DFT results

With DFT-r2SCAN, we obtain for monoclinic AuBi$_{2}$CuTe$_{6}$ (Cm) (uniaxially strained by +2.4% along [001], zero transverse strain) an energy relative to the unstrained structure of 4.106 meV per atom and a uniaxial stress (tension positive) of 1.573 GPa.